Computed values

Crystal; Symmetry; System; Method; Remark; Result
CH3CH2I* → CH2CH2I* + H* on Ru(0001) precovered with 4.9 I/nm²; -; surface cell area 1.02 nm²; harmonic transition-state theory on RPBE//rev-vdW-DF2; -; log10 of the reactive sticking probability at 300 °C, assuming no blocking by the layer -21.4
m-HfO2; -; (Nb_Hf + Ca_Hf) complex, charge -2, spin 1/2, about C1 symmetry, nucleus: Hf with 7 O at 2.05 to 2.24 Å, 3.41 Å from the atom with the most spin; r2SCAN on HSE06 geometries; "hardly checked against measurements for such a metal; the isotropic part lacks core polarization"; "isotropic hyperfine coupling constant of ¹⁷⁷Hf 15.1 MHz; axial part (A∥ − A_iso)/2 of the ¹⁷⁷Hf hyperfine tensor 0.23 MHz"
low quartz (O2Si); -; (Na_i + Ge_Si) complex, N↑ − N↓ equivalent to 1 μB at q = 0 and 0 μB at q = -1, higher-lying local minimum at q = -1; r2SCAN + one-dimensional multiphonon theory with HSE06 coupling; "one charge is never the lowest (negative U); such values missed their lab check badly, and real capture can be far faster"; direct MPE electron capture cross section at room temperature (initial charge 0) 4e-14 cm²
a-InGaZnO4 terminated by OH at an areal density of 6.9 nm⁻²; -; band of the O-H stretch of OH bonded to Al and In (one mode per cell) at the reacting site before the step O-H* + O-AlMe2* → (O)2AlMe* + CH4 (earlier: AlMe3 monomer binds at O-H and loses Me as CH4), cell area 1.2 nm²; PBEsol; "not checked against measurements; one small patch, and a learned potential made the glass"; integrated IR absorption intensity per cell, polarised along the surface normal 21 km/mol
ZnTe (F-43m) with Br on 6.25% of the Te sites (1.1×10²¹ cm⁻³); -; periodic array of neutral dopants, at the undoped r2SCAN+rVV10 lattice, no spin-orbit coupling; r2SCAN; not checked against measurements; electron–dopant coupling strength (RMS matrix element × cell volume, Δk = 1.03 Å⁻¹, 0.39 eV from the CB edge) 86 eV Å³
bare Rh(111); -; ordered monolayer of the amine C4H11N (R-NH2 → RNH2*, R = butyl), 4.6 molecules per nm², 2 per cell; r2SCAN+rVV10 on rev-vdW-DF2 geometries; not checked against measurements; "SAM formation energy per molecule vs the unfunctionalized surface and gas-phase precursor (negative if exothermic) -1.39 eV; Φ_bare 5.25 eV"
amorphous Ta2O5 surface bearing 4.7 OH groups per nm²; -; "reaction O-H* + O-Ta(NMe2)4* → (O)2Ta(NMe2)3* + HNMe2 (later ligand exchange; following O-H* + Ta(NMe2)5 → O-Ta(NMe2)4* + HNMe2; the grafted Ta is bonded to one O and one OH of the surface), 1.27 nm² surface cell"; r2SCAN+rVV10; one patch of a glass that a learned potential made; "zero-point correction to the activation barrier, from the start of the path -0.02 eV; ZPE correction to the reaction energy, with separated products as the final state -0.02 eV"
decomposition of surface-bound HCHO to surface-bound CH2 and O on Mo(110) with 3.6 coadsorbed PF3 per nm²; -; surface cell area 1.12 nm²; rev-vdW-DF2; -; "C-O bond length in the transition state (breaking bond) 1.92 Å; ν‡ (magnitude of the imaginary frequency, fixed slab) 476 cm⁻¹; q_ads(TS), net Bader charge -1.19 e; zero-point vibrational energy correction to the forward reaction barrier -0.07 eV"
amorphous Al2O3 with a surface fluorine density of 7.2 nm⁻²; -; "surface Al atom (bonded to F and 4 O, and to As of the adsorbate; 1.8 Å below the adsorbate-free surface's top heavy atom) beside intact adsorbed AsH3, surface concentration Γ = 0.90 nm⁻²"; r2SCAN on r2SCAN+rVV10 geometries; "one small patch, and a learned potential made the glass; the surface is metastable, as it has a lower form"; "ground-state partial charge on Al from Bader analysis 2.50 e; final-state partial charge on Al from Bader analysis, including the charge of the core hole 2.81 e"
monoclinic Ga2O3; -; (H_i + S_O) complex, at the O site with 3 Ga neighbors (average distance 1.91 Å), spin moment 0 μB in the +3 charge state and 1 μB in the +2 charge state; HISS; "a lower electronic state was found; one charge is never the lowest (negative U); the pair isn't bound at some charges; one vibration describes it poorly; from an extrapolated curve; such barriers missed their lab check, and real ones can be far lower"; "classical barrier to electron trapping by the defect in charge state +3, from configuration-coordinate curves 0.00 eV; Marcus-theory energy barrier to electron capture, initial charge +3 0.01 eV"
4H-CSi; P63mc, #186; (H_i + Cl_C) complex, at the k site of C, total magnetic moment 0 μ_B for q = +2 and 1 μ_B for q = +1; DD-r2SCAN; "other motions may carry the capture; the carrier moves to other atoms on the way, and a lower barrier may exist; such barriers missed their lab check, and real ones can be far lower"; Marcus-theory energy barrier to electron capture, initial charge +2 0.11 eV
bare Co(0001) surface; -; reaction TaCl5 → TaCl4* + Cl* (dissociative adsorption), 0.84 nm² surface cell; r2SCAN+rVV10; -; "zero-point vibrational energy (ZPVE) correction to the barrier height, measured from the adsorbed state -0.01 eV; ΔE_ZPE of the TS with respect to the separated reactants 0.00 eV; zero-point correction to E_ads before reaction 0.01 eV; change in zero-point energy from the separated reactants to the product 0.01 eV"